First-principles data

| Formula | Method | Remark | Calculated E_g (insulator) [eV] |
|---|---|---|---|
| a-Mg0.5Zn0.5O0.73N0.18 on a 4H-SiC substrate | dielectric-dependent PBE0 | a learned potential made the glass | 3.026 |
| a-Ti0.6Al0.4O1.1N0.47 on a Si substrate | dielectric-dependent PBE0 | a learned potential made the glass; this method failed its lab check | 3.611 |
| a-Y0.9La0.1O1.5 on a 4H-SiC substrate | dielectric-dependent PBE0 | a learned potential made the glass | 5.563 |
| a-Mg0.9La0.1O0.64N0.27 on a 4H-SiC substrate | dielectric-dependent PBE0 | a learned potential made the glass | 3.195 |
| a-Al0.6Sc0.4O1.5 on a 4H-SiC substrate | dielectric-dependent PBE0 | a learned potential made the glass | 6.513 |
| amorphous Al0.5Ti0.5O1.5N0.17 on monolayer MoS2 | dielectric-dependent PBE0 | a learned potential made the glass; this method failed its lab check | 4.871 |
| a-Lu0.9Si0.1O1.55 on a 4H-SiC substrate | dielectric-dependent PBE0 | a learned potential made the glass | 5.878 |
| amorphous B0.6Be0.4O1.3 on 4H-SiC | dielectric-dependent PBE0 | a learned potential made the glass | 9.190 |
| a-Al0.8La0.2O1.5 on a GaN substrate | dielectric-dependent PBE0 | a learned potential made the glass | 6.724 |
| amorphous Zn0.9Ge0.1O1.1 on GaN | dielectric-dependent PBE0 | a learned potential made the glass | 3.402 |
| a-Ti0.9B0.1O1.19N0.51 on a GaN substrate | dielectric-dependent PBE0 | a learned potential made the glass | 3.294 |
| a-GaTaO4 on a GaN substrate | dielectric-dependent PBE0 | a learned potential made the glass | 6.101 |
| a-La0.7Al0.3O1.5 on a GaN substrate | dielectric-dependent PBE0 | a learned potential made the glass | 5.507 |
| a-Y0.8Ta0.2O1.03N0.44 on a 4H-SiC substrate | dielectric-dependent PBE0 | a learned potential made the glass | 4.228 |
| amorphous Nd0.7Al0.3O1.09N0.27 on InGaSb2 | dielectric-dependent PBE0 | a learned potential made the glass; this method failed its lab check; 4f levels left out | 3.964 |
| a-Si0.7Tm0.3O1.85 on a GaN substrate | dielectric-dependent PBE0 | a learned potential made the glass; 4f levels left out | 8.117 |
| a-Si3N4 on a GaN substrate | dielectric-dependent PBE0 | a learned potential made the glass | 4.655 |
| a-Al2Hf2O7 on a Si substrate | dielectric-dependent PBE0 | a learned potential made the glass; this method failed its lab check | 6.642 |
| a-Ti0.9Si0.1O2 on a 3C-SiC substrate | dielectric-dependent PBE0 | a learned potential made the glass; this method failed its lab check | 5.001 |
| a-Y0.6B0.4O1.5 on a Si substrate | dielectric-dependent PBE0 | a learned potential made the glass; this method failed its lab check | 6.819 |
| a-Zr0.8Ta0.2O2.1 on a GaN substrate | dielectric-dependent PBE0 | a learned potential made the glass | 5.548 |
| a-In2Si2O7 on a GaSb substrate | dielectric-dependent PBE0 | a learned potential made the glass; this method failed its lab check | 5.193 |
| amorphous Be0.7B0.3O0.84N0.21 on GaN | dielectric-dependent PBE0 | a learned potential made the glass | 7.473 |
| a-Zn0.8Ga0.2O1.1 on a GaN substrate | dielectric-dependent PBE0 | a learned potential made the glass | 3.427 |